Simulation summary

| crystal | space group | case | theory | remark | surface energy γ [J m-2] |
|---|---|---|---|---|---|
| Hg2SSe(11-20) | P3m1 | 8.5-Å-thick slab | PW91 | doubtful: it includes the strain energy of another functional's geometry | 0.11 |
| TaSiAs(100) | P4/nmm | 5.3-Å-thick slab | DFT (PBE) | - | 1.97 |
| Al5Ga(100) | C2/m | 12.1-Å-thick slab | DFT (PBEsol) | - | 1.05 |
| anti-CdI2-type Ti2O | P-3m1 | (10-10) surface, 7.7 Å film | DFT-LDA | doubtful: it includes the strain energy of another functional's geometry | 2.97 |
| B19 PtMo(100) | - | 11.2-Å-thick slab | PET-MAD-S 1.6 (machine-learned potential) | - | 2.52 |
| Cd3Pd(111) | Pm-3m | 9.6-Å-thick slab | PET-MAD-S 1.6 (machine-learned potential) | - | 0.74 |
| BiY2O2(101) | I4/mmm | 3.7-Å-thick slab | DFT (PBEsol) | - | 0.91 |
| Na3Bi | Fm-3m | (110) surface, 8.1 Å film | PET-OMat-S (machine-learned potential) | - | 0.33 |